Simulation summary

Within r2SCAN, a 2D slab of SnAt$_{2}$ is found to have an ionization potential of 5.7 eV.
Within HSEsol, the (100) surface of SrGeV2O8 (space group C2/m) (8.4 Å film) is found to have an ionization potential of 7.4 eV.
A neutral Zn vacancy (3-fold site) in Zn$_{2}$GeSiN$_{4}$ (space group Pm) (32-atom host supercell) was studied in r2SCAN, where its average outward displacement of the defect's nearest neighbors equals 0.039 Å and its max. displacement of host atoms equals 0.132 Å.
the Sc$_{4}$CP$_{2}$(100) surface (space group Pbam) (film thickness 12.9 Å) was studied in SCAN+rVV10, where its density of states N(E) averaged over approximately E$_{F}$ ± 0.2 eV equals 0.750 states/eV per atom.
Within BLYP, the (100) surface of MgCdSSe (space group Pmn21) (4.2 Å film) is found to have a CBM depth below vacuum of 3.3 eV.
Neutral antisite Pd on the Ni sublattice (site 2 of 7) in CoPdNi$_{10}$ (space group Imm2) (36-atom host supercell) was studied in r2SCAN+rVV10, where its density of states N(E) averaged over approximately E$_{F}$ ± 0.4 eV equals 1.267 states/eV per atom, its spin polarisation near the Fermi level equals -76.53 %, its total spin moment m$_{s}$ of the cell equals 28.24 μB and its largest atomic spin magnetic moment equals 2.058 μB.
Neutral H at an interstitial site in AgBiW$_{2}$O$_{8}$ (space group C2/m) (vs. pure elements, 24 atoms/cell) was studied in HSE06 (remark: doubtful: it includes the strain energy of another functional's geometry), where its energy of formation equals 0.4 eV.
NbPtCuNi3 (space group R3m) was studied in r2SCAN, where its atomic volume equals 12 Å^3/atom.
Within r2SCAN, Au2Ag8Zn (space group C2/m) is found to have an atomic volume of 17 Å^3/atom.
Ti$_{2}$NiSi$_{2}$ (space group P4/mbm) was studied in MACE-MPA-0 (machine-learned potential), where its formation energy equals -0.7 eV atom⁻¹.
Within PBEsol, the (100) surface of PdAgF4 (space group C2/m) (3.6 Å film) is found to have a density of states N(E) averaged over approximately E$_{F}$ ± 0.2 eV of 0.298 states/eV per atom.
the SrAuZn$_{3}$(100) surface (space group I4mm) (film thickness 6.4 Å) was studied in PBEsol (remark: doubtful), where its density of states N(E) averaged over approximately E$_{F}$ ± 0.2 eV equals 0.544 states/eV per atom.
Neutral antisite Li on the Te sublattice in Li$_{3}$HTeO$_{4}$ (space group P2$_{1}$/m) (36-atom host supercell) was studied in rVV10, where its total spin moment m$_{s}$ of the cell equals 3 μB and its largest atomic spin magnetic moment equals 0.861 μB.
Within r2SCAN+rVV10, Au substituting for Rh (6-fold site) in Yb4Rh7Sb6 (space group Im-3m) (1 in 14) is found to have a density of states N(E) averaged over approximately E$_{F}$ ± 0.4 eV of 3.781 states/eV per atom.
Within PBEsol, ordered Ba$_{0.8}$Sr$_{0.2}$Zn (space group P4/mmm) is found to have a bulk modulus K of 25 GPa.
the Fe$_{2}$TlSe$_{2}$(100) surface (space group I4/mmm) (film thickness 7.2 Å) was studied in HSE12s (remark: doubtful: this k-mesh is coarse for a metal), where its workfunction equals 3.7 eV.